formula & functional & remark & electron barrier [eV] & hole barrier [eV] \\
\hline
NbPt2 on 3C-SiC(110) & r2SCAN with HSE06 band edges & this method failed its lab check & 0.66 & 1.56 \\
the interface of Ag(111) on Si(111) & DFT-r2SCAN & an idealized interface; this method failed its lab check & 0.64 & 0.14 \\